Calculated properties

DFT-r2SCAN predicts that WNbS$_{2}$Se$_{2}$ (R3m) (remark: doubtful: it includes the strain energy of another functional's geometry) has a formation energy per atom of -0.91 eV atom⁻¹.
AM05 predicts that MoV$_{2}$N (P4/nmm) (remark: doubtful: it includes the strain energy of another functional's geometry) has a formation energy per atom of -0.48 eV atom⁻¹.
rev-vdW-DF2 predicts that TlGaCl$_{2}$F$_{4}$ (C2/m) (remark: doubtful: it includes the strain energy of another functional's geometry) has a formation energy per atom of -1.81 eV atom⁻¹.
DFT-r2SCAN predicts that Ca$_{4}$SOF$_{4}$ (C2/m) has a formation energy per atom of -3.58 eV atom⁻¹.
DFT-PBEsol gives K$_{4}$PdPtH$_{4}$ (Cmmm) a formation energy per atom of -0.26 eV atom⁻¹.
DFT-r2SCAN gives Ba$_{2}$MgSbO$_{6}$ (Fm$\bar{3}$m) a formation energy per atom of -2.46 eV atom⁻¹.
r2SCAN-L gives Hf$_{2}$Ru$_{3}$Sn (P$\bar{3}$m1) (remark: doubtful: it includes the strain energy of another functional's geometry) a formation energy per atom of -0.71 eV atom⁻¹.
WC gives Mg$_{2}$PtCu (Fm$\bar{3}$m) a formation energy per atom of -0.49 eV atom⁻¹.
DFT (LDA) predicts that Li$_{2}$PbSe$_{2}$ (P$\bar{3}$m1) (remark: doubtful: it includes the strain energy of another functional's geometry) has a formation energy per atom of -0.95 eV atom⁻¹.
DFT-HSE06 gives Lu$_{2}$InGe (Amm2) (remark: doubtful: it includes the strain energy of another functional's geometry) a formation energy per atom of -0.67 eV atom⁻¹.
PET-OMAD-S (machine-learned potential) gives BePb4S5 (Immm) a formation energy per atom of -0.45 eV atom⁻¹.
DFT-HSE06 predicts that Ni$_{2}$Ga$_{2}$Ge (P$\bar{3}$m1) (remark: doubtful: it includes the strain energy of another functional's geometry) has a formation energy per atom of -0.37 eV atom⁻¹.
DFT-r2SCAN gives Ta$_{2}$PtTi$_{3}$ (R$\bar{3}$m) a formation energy per atom of -0.37 eV atom⁻¹.
BLYP predicts that SnCdHg$_{3}$S$_{5}$ (R3m) has a formation energy per atom of -0.36 eV atom⁻¹.
rVV10 gives ordered GaTe$_{0.25}$Se$_{0.5}$S$_{0.25}$ (Cm) a formation energy per atom of -0.52 eV atom⁻¹.
DFT-HSE06 predicts that CaGeTe$_{2}$ (P4/mmm) has a formation energy per atom of -0.88 eV atom⁻¹.